r2SCAN meta-GGA gives WAlGe (I4mm, No. 107) a mean Bader charge (W) of -0.99 e, a mean Bader charge (Al) of 1.70 e and a mean Bader charge (Ge) of -0.71 e.
r2SCAN+U predicts that MnInTaO6 (P42nm, No. 102) has a mean Bader charge (Mn) of 2.08 e, a mean Bader charge (In) of 2.04 e, a mean Bader charge (Ta) of 3.04 e and a mean Bader charge (O) of -1.19 e.
r2SCAN meta-GGA gives CuAl2Cr3Se8 (R3m) a mean Bader charge (Cu) of 0.47 e, a mean Bader charge (Al) of 2.22 e, a mean Bader charge (Cr) of 1.27 e and a mean Bader charge (Se) of -1.09 e.
r2SCAN meta-GGA gives BiTiGeO6 (P-31c, No. 163) a mean Bader charge (Bi) of 2.30 e, a mean Bader charge (Ti) of 2.35 e, a mean Bader charge (Ge) of 2.56 e and a mean Bader charge (O) of -1.20 e.
r2SCAN meta-GGA gives ScRhIn4Ga (P4/mmm, No. 123) a mean Bader charge (Sc) of 1.40 e, a mean Bader charge (Rh) of -1.00 e, a mean Bader charge (In) of 0.05 e and a mean Bader charge (Ga) of -0.59 e.
r2SCAN meta-GGA predicts that Hf5Ru4Pd (P4/mmm, No. 123) has a mean Bader charge (Hf) of 1.57 e, a mean Bader charge (Ru) of -1.61 e and a mean Bader charge (Pd) of -1.41 e.
r2SCAN+rVV10 gives K3CmAs2S8 (C2/c, No. 15) a mean Bader charge (K) of 0.84 e, a mean Bader charge (Cm) of 1.89 e, a mean Bader charge (As) of 1.21 e and a mean Bader charge (S) of -0.85 e.
r2SCAN+rVV10 gives PaHBr2 (P63/mmc) a mean Bader charge (Pa) of 1.92 e, a mean Bader charge (H) of -0.62 e and a mean Bader charge (Br) of -0.65 e.
r2SCAN meta-GGA predicts that Hf6InSb2 (P-62m) has a mean Bader charge (Hf) of 0.93 e, a mean Bader charge (In) of -1.82 e and a mean Bader charge (Sb) of -1.87 e.
r2SCAN meta-GGA gives Cm(SO4)Cl (P21/c, No. 14) a mean Bader charge (Cm) of 2.26 e, a mean Bader charge (S) of 4.11 e, a mean Bader charge (Cl) of -0.69 e and a mean Bader charge (O) of -1.42 e.
r2SCAN meta-GGA predicts that Mg2Rh2Ga3 (C2/m, No. 12) has a mean Bader charge (Mg) of 1.58 e, a mean Bader charge (Rh) of -1.63 e and a mean Bader charge (Ga) of 0.03 e.
r2SCAN+rVV10 gives C8H16N2O12Se2V2 (P-1, No. 2) a mean Bader charge (N) of -1.09 e, a mean Bader charge (H) of 0.15 e, a mean Bader charge (V) of 2.12 e, a mean Bader charge (C) of 0.62 e, a mean Bader charge (O) of -1.13 e and a mean Bader charge (Se) of 2.08 e.
r2SCAN+rVV10 predicts that Sn2SCl2 (P21/m, No. 11) has a mean Bader charge (Sn) of 1.14 e, a mean Bader charge (S) of -0.97 e and a mean Bader charge (Cl) of -0.66 e.
r2SCAN+U+rVV10 gives TlIn2CrBr6 (P21/c, No. 14) a mean Bader charge (Tl) of 0.68 e, a mean Bader charge (In) of 0.75 e, a mean Bader charge (Cr) of 1.48 e and a mean Bader charge (Br) of -0.61 e.
r2SCAN meta-GGA predicts that HoIrGe (Pnma, No. 62) has a mean Bader charge (Ho) of 1.62 e, a mean Bader charge (Ir) of -1.41 e and a mean Bader charge (Ge) of -0.21 e.
r2SCAN meta-GGA gives Sc2MnC3 (Pbam, No. 55) a mean Bader charge (Sc) of 1.71 e, a mean Bader charge (Mn) of 0.89 e and a mean Bader charge (C) of -1.44 e.
r2SCAN meta-GGA predicts that gadolinium disulfide (P21/c, No. 14) has a mean Bader charge (Gd) of 1.93 e and a mean Bader charge (S) of -0.97 e.
r2SCAN meta-GGA gives ScRh2In (P4/mmm, No. 123) a mean Bader charge (Sc) of 1.60 e, a mean Bader charge (Rh) of -1.01 e and a mean Bader charge (In) of 0.42 e.
r2SCAN+rVV10 gives TlLaTiO4 (P4/nmm) a mean Bader charge (Tl) of 0.74 e, a mean Bader charge (La) of 2.12 e, a mean Bader charge (Ti) of 2.28 e and a mean Bader charge (O) of -1.28 e.
r2SCAN meta-GGA gives MgScNb2N4 (P2/m, No. 10) a mean Bader charge (Mg) of 1.73 e, a mean Bader charge (Sc) of 1.82 e, a mean Bader charge (Nb) of 2.00 e and a mean Bader charge (N) of -1.89 e.
r2SCAN+rVV10 predicts that RbLaSe2 (P63/mmc, No. 194) has a mean Bader charge (Rb) of 0.79 e, a mean Bader charge (La) of 1.86 e and a mean Bader charge (Se) of -1.33 e.
r2SCAN meta-GGA predicts that Zn3Ga3Al2 (P-1, No. 2) has a mean Bader charge (Zn) of -0.13 e, a mean Bader charge (Ga) of -0.30 e and a mean Bader charge (Al) of 0.64 e.
r2SCAN meta-GGA gives SrCuIn (C2/m, No. 12) a mean Bader charge (Sr) of 1.33 e, a mean Bader charge (Cu) of -0.75 e and a mean Bader charge (In) of -0.57 e.
r2SCAN+rVV10 predicts that Al(NH3)2Br3 (C2/m, No. 12) has a mean Bader charge (Al) of 2.45 e, a mean Bader charge (N) of -1.36 e, a mean Bader charge (H) of 0.45 e and a mean Bader charge (Br) of -0.80 e.